Computed values

HSE06 with spin–orbit coupling predicts that the interface of In0.3125Ga0.6875As0.625P0.375 with GaAs1−xPx (x = 0.125), (110) orientation, at the in-plane lattice constant of GaAs has a barrier height for electrons going from In0.3125Ga0.6875As0.625P0.375 to GaAs0.875P0.125 of 0.075 eV, a barrier height for holes going from In0.3125Ga0.6875As0.625P0.375 to GaAs0.875P0.125 of -0.027 eV, a theoretical Eg(In0.3125Ga0.6875As0.625P0.375) of 1.339 eV and a theoretical Eg(GaAs0.875P0.125) of 1.387 eV.